Formula, Symmetry, Functional, net spin moment [μB per atom]
ZrGeTe4, "Cmc21, no. 36", r2SCAN+rVV10, 0.00